DFT results

1. hydroxylated (1̄11) surface of monoclinic HfO₂ with 2.3 terminal and 2.3 bridging OH groups per nm², surface O atom (bonded to 3 Hf, and to Si of the adsorbate; 1.4 Å below the adsorbate-free surface's top heavy atom) beside the adsorbed product of the step O-H* + SiH3(NSi2H6) → O-SiH3* + disilazane, coverage 0.76 × 10¹⁴ cm⁻²: r²SCAN on r²SCAN+rVV10 geometries (remark: the product may have lower forms) Bader charge of O (ground state) -1.50 e, Bader charge of O (with the core hole, counting its charge) -0.91 e
2. alpha-quartz GeO2 [P3121], P on Ge's site next to a vacancy of O, charge -1, atom: O with 1 P at 1.48 Å, part of the defect: DFT (r2SCAN) (remark: the vacancy's electrons may be shared out unevenly) Bader charge of O (ground state) -1.51 e, change in the Bader charge of O (from the perfect crystal) -0.25 e
3. amorphous HfO2 between TiN(111) electrodes with 5.2 more O per nm², O atom (bonded to 2 Hf at 2.19 to 2.29 Å and 3 Ti at 2.21 to 2.38 Å; 1.4 Å outside the electrode's outer plane) in a stack: DFT (r2SCAN) (remark: one small model of the interface; the stack has a lower, rebuilt form) Bader charge of O (ground state) -1.42 e
4. zinc-blende AlAs, oxygen–silicon defect pair (O_As–Si_Al), charge 0, atom: O with 3 Al at 1.89 Å, part of the defect: DFT (r2SCAN) Bader charge of O (ground state) -1.75 e
5. monoclinic Ga₂O₃, magnesium–gallium defect pair (Mg_Ga–Gaᵢ), Ga site (6 × O, 1.94–2.08 Å), q = 0: DFT (r2SCAN) Bader charge of O (one atom 5.3 Å from the defect's centre) -1.31 e
6. α-cristobalite SiO₂(101) surface with 4.9 single silanol groups per nm², O atom (in C6H16HfN2O; bonded to Hf; accepting 2 H bonds from O) of the adsorbed product of the step O-Hf(NEtMe)3* + O → O-HfO(NEtMe)2* + NEtMe (earlier: Hf(NEtMe)4 binds at O-H and loses NEtMe as HNEtMe), coverage 0.61 × 10¹⁴ cm⁻²: r²SCAN on r²SCAN+rVV10 geometries (remark: the product may have lower forms) Bader charge of O (ground state) -1.22 e, Bader charge of O (with the core hole, counting its charge) -0.72 e, adsorbate's gain of Bader electrons with the core hole (which overstates the charge transfer) 0.23
7. bare In₀.₅Ga₀.₅As(110) surface, O atom (bonded to O, and to As of the surface) of intact adsorbed O2, coverage 0.69 × 10¹⁴ cm⁻²: r²SCAN on r²SCAN+rVV10 geometries (remark: the alloy is an ordered stand-in; a bond of the surface opens) Bader charge of O (ground state) -0.60 e
8. hydroxylated (0001) surface of hexagonal La₂O₃ with 10.0 OH groups per nm², surface O atom (bonded to H and 3 La, and to Hf of the adsorbate; donating an H bond to O; 0.1 Å below the adsorbate-free surface's top heavy atom) beside the adsorbed product of the step O-Hf(NMe2)3* + H2O → O-Hf(NMe2)2(OH)* + HNMe2 (earlier: Hf(NMe2)4 binds at O-H and loses NMe2 as HNMe2), coverage 0.83 × 10¹⁴ cm⁻²: r²SCAN on r²SCAN+rVV10 geometries (remark: one of several forms of this termination; the surface is metastable, as it has a lower form; the product may have lower forms) Bader charge of O (ground state) -1.37 e
9. hydroxylated bixbyite Y₂O₃(111) surface with 3.1 bridging OH groups per nm², surface O atom (bonded to H and 2 Y; donating an H bond to O; 0.1 Å above the adsorbate-free surface's top heavy atom) beside reacted acetylacetone (enol) (split into C5H7O2 (on Y) and H (on O)), coverage 0.52 × 10¹⁴ cm⁻²: r²SCAN on r²SCAN+rVV10 geometries (remark: other products may be lower) Bader charge of O (ground state) -1.40 e, Bader charge of O (with the core hole, counting its charge) -0.83 e
10. bare Pt(111) surface, O atom (bonded to C, and to Pt of the surface; accepting an H bond from O) of intact adsorbed hexafluoroacetylacetone (enol), coverage 0.94 × 10¹⁴ cm⁻²: r²SCAN on r²SCAN+rVV10 geometries Bader charge of O (ground state) -1.04 e, Bader charge of O (with the core hole, counting its charge) -0.70 e, adsorbate's gain of Bader electrons with the core hole (which overstates the charge transfer) 0.74
11. hydroxylated monoclinic ZrO2(-111), with 4.5 bridging OH per nm², surface O atom (bonded to 3 Zr, and to Zr of the adsorbate; 1.0 Å below the adsorbate-free surface's top heavy atom) beside the adsorbed product of the step O-Zr(C5H5)(NMe2)2* → O-ZrH(C5H5)(NMe2)* + MeN=CH2 (earlier: ZrCp(NMe2)3 binds at O-H and loses NMe2 as HNMe2), coverage 0.75 per nm²: r²SCAN on r²SCAN+rVV10 geometries (remark: the product may have lower forms) Bader charge of O (ground state) -1.35 e, Bader charge of O (with the core hole, counting its charge) -0.84 e
12. bixbyite In₂O₃ [Ia3̄, No. 206], molybdenum–oxygen defect pair (Mo_In–Oᵢ), charge +1, on the In site with 6 O at 2.13 to 2.23 Å, atom: O with 1 Mo at 1.80 Å, 2 In at 2.22 to 2.35 Å and 1 O at 2.32 Å, part of the defect: DFT (r2SCAN) Bader charge of O (ground state) -1.01 e, change in the Bader charge of O (from the perfect crystal) 0.28 e
13. hydroxylated α-Al₂O₃(0001) surface with 15.3 bridging OH groups per nm², O atom (in C4H10AlO4; bonded to C and O; accepting an H bond from O) of the adsorbed product of the step O-AlMe(OiPr)* + O3 → O-Al(OiPr)(OOOMe)* (earlier: AlMe2(OiPr) monomer binds at O-H and loses Me as CH4), coverage 0.73 × 10¹⁴ cm⁻²: r²SCAN on r²SCAN+rVV10 geometries (remark: the product may have lower forms) Bader charge of O (ground state) -0.64 e
14. bare Cu2O(111), surface O atom (bonded to 3 Cu, and to Al of the adsorbate; 0.4 Å below the adsorbate-free surface's top heavy atom) beside reacted AlEt3 (split into C4H10Al (on Cu and O) and C2H5O (with O from the slab, with no bond to the surface)), coverage 0.81 per nm²: r²SCAN on r²SCAN+rVV10 geometries (remark: another termination may be more stable; the surface is metastable, as it has a lower form; other products may be lower) Bader charge of O (ground state) -1.31 e, Bader charge of O (with the core hole, counting its charge) -0.85 e
15. added oxygen atom in amorphous Ta₃₉Al₁₄N₄₇, in one cell, at the most stable site, with nearby atoms Al 1.74, Ta 2.12, Ta 2.16 Å away: DFT (r2SCAN) (remark: a most stable site has a host atom moved to another place, and a lower one may have been missed; a learned potential made the glass) Bader charge of O -1.44 e, rough partial volume of O 7.6 Å³, largest displacement of a host atom (one of N) 1.88 Å
16. rhombohedral LaAlO3 [R-3c], Hf on Al's site next to a vacancy of Al, charge -2, atom: O with 1 Hf at 1.96 Å and 4 La at 2.36 to 2.96 Å, 1.9 Å from the defect: DFT (r2SCAN) Bader charge of O (ground state) -1.30 e, change in the Bader charge of O (from the perfect crystal) 0.25 e